DFT results

Within r2SCAN+SOC, ilmenite AgSbO3 (R-3) (remark: The undoped crystal's own electrons and holes change the coefficient by 10 μV/K or more up to 10¹⁹ per cm³ at 600 K and up to 10²⁰ at 900 K, and the second set's often at heavier doping and lower temperature too. Those values, of which some even have their sign reversed, hang on the gap, and on giving electrons and holes the same relaxation time. r2SCAN usually makes a gap too narrow. HSE06 gives these bands a gap of 1.79 eV) is found to have a undoped Seebeck coefficient (a, 600 K) of -436 μV/K, a undoped Seebeck coefficient (a, 900 K) of -298 μV/K, a undoped Seebeck coefficient (c, 600 K) of -328 μV/K and a undoped Seebeck coefficient (c, 900 K) of -229 μV/K.

La3InS6 (P2_12_12) was studied in DFT-r2SCAN, where its isochoric specific heat at 298 K equals 0.322 J/(g K).